| formula | symmetry | theory | calculated density [g/cm3] | energy relative to the most stable decomposition products [meV/atom] | cohesion energy [eV atom⁻¹] |
|---|---|---|---|---|---|
| Ba2MgSeO6 | Fm-3m | r2SCAN | 6.22 | 36 | 4.77 |